DFT results

- CoPtCu in P4mm, (110) surface, 3.8 Å film: WC net magnetic moment μ 0.74 μB/atom
- Co2ZnAl3(110) in P4/mmm, #123, film thickness 6.1 Å: DFT-r2SCAN net magnetic moment μ 0.34 μB/atom
- RuCo2Ni2 in C2/m, (100) surface, 10.8 Å film: DFT-r2SCAN net magnetic moment μ 1.23 μB/atom
- CaV2O5 in Cmcm: Hartree-Fock net magnetic moment μ 0.25 μB/atom
- FePdPt3 in P-1, #2: DFT-PBEsol net magnetic moment μ 0.85 μB/atom
- FeCoNi3Pt3 in C2/m, #12: DFT-HSE06 net magnetic moment μ 1.21 μB/atom
- full-Heusler MnCo2Al(110), film thickness 9.9 Å: DFT-r2SCAN net magnetic moment μ 1.29 μB/atom
- VSn2S2Se4 in Cm, #8, two-dimensional (2D) nanosheet, 1 ML: DFT (LDA) net magnetic moment μ 0.06 μB/atom
- Mn2Co3Al(010) in Cmmm, #65, film thickness 17.8 Å: optB88-vdW net magnetic moment μ 1.36 μB/atom
- EuIn4(100) in C2/m, #12, film thickness 11.1 Å: DFT-PBEsol net magnetic moment μ 1.41 μB/atom
- BaCrS2(100) in P4/nmm, #129, film thickness 9.1 Å: HISS net magnetic moment μ 1.00 μB/atom
- Ti2CrCo(110) in P4/mmm, #123, film thickness 10.4 Å: DFT-PBEsol net magnetic moment μ 0.36 μB/atom